DFT results

* TaNbO5 (P2/m): DFT-PBEsol formation enthalpy -2.79 eV/atom
* Ni<sub>3</sub>Cu<sub>3</sub>Al<sub>2</sub> (R-3m): MACE-MPA-0 (machine-learned potential) formation enthalpy -0.29 eV/atom
* Sn<sub>2</sub>GeSiO<sub>8</sub> (C2/m): DFT-PBEsol (remark: doubtful: it includes the strain energy of another functional's geometry) formation enthalpy -1.91 eV/atom
* Mn2TeSe (R-3m): DFT-PBEsol (remark: doubtful) formation enthalpy -0.13 eV/atom
* BaTiTe<sub>3</sub> (P6<sub>3</sub>/mmc): DFT-PBE formation enthalpy -1.08 eV/atom
* MoPN3 (Amm2): PET-OMAD-S (machine-learned potential) formation enthalpy -0.40 eV/atom
* Li<sub>2</sub>Nb<sub>4</sub>O<sub>11</sub> (C2/m): r²SCAN+rVV10 formation enthalpy -2.77 eV/atom
* SnGe<sub>2</sub>Se<sub>3</sub> (I4/mmm): DFT-PBE formation enthalpy -0.27 eV/atom
* Sc<sub>3</sub>AlN<sub>4</sub> (P4/mmm): DFT-PBE (remark: doubtful: it includes the strain energy of another functional's geometry) formation enthalpy -1.88 eV/atom
* Cd<sub>2</sub>AsCl (P-6m2): revTPSS (remark: doubtful: it includes the strain energy of another functional's geometry) formation enthalpy -0.23 eV/atom
* MgZrCSe (P3m1): vdW-DF formation enthalpy -0.38 eV/atom
* Cs<sub>2</sub>InAlH<sub>6</sub> (Fm-3m): MACE-MPA-0 (machine-learned potential) formation enthalpy -0.15 eV/atom
* K<sub>3</sub>NaTe<sub>2</sub>O<sub>6</sub> (P-3): DFT-PBE (remark: doubtful: it includes the strain energy of another functional's geometry) formation enthalpy -1.35 eV/atom
* Zn<sub>2</sub>Mn<sub>3</sub>O<sub>8</sub> (C2/m): WC formation enthalpy -1.87 eV/atom
* TaNb<sub>3</sub>C<sub>4</sub> (Pmmm): DFT-PBE formation enthalpy -0.64 eV/atom
* ZrTiSe<sub>4</sub> (P-4m2): DFT-PBE (remark: doubtful: it includes the strain energy of another functional's geometry) formation enthalpy -0.90 eV/atom
* CdPbO<sub>2</sub> (P4mm): rev-vdW-DF2 formation enthalpy -1.03 eV/atom
* NbW<sub>3</sub> (R-3m): MS2 (remark: doubtful: it includes the strain energy of another functional's geometry) formation enthalpy 0.52 eV/atom
* Pb<sub>2</sub>TiMnO<sub>6</sub> (P4/mmm): DFT-r2SCAN (remark: doubtful: it includes the strain energy of another functional's geometry) formation enthalpy -2.13 eV/atom
* silver thioaluminate (R3m): DFT-PBEsol formation enthalpy -0.72 eV/atom
* Pd3NiSi8 (Pmmm): DFT-PBEsol formation enthalpy -0.32 eV/atom
* SrIn<sub>2</sub>Ag (P4/mmm): PET-OMat-S (machine-learned potential) formation enthalpy -0.25 eV/atom
* LaBiGa<sub>2</sub>O<sub>6</sub> (P-3m1): DFT-PBE formation enthalpy -2.02 eV/atom
* ScAsSe<sub>2</sub>Te (R3m): PBE+D3(BJ) formation enthalpy -0.88 eV/atom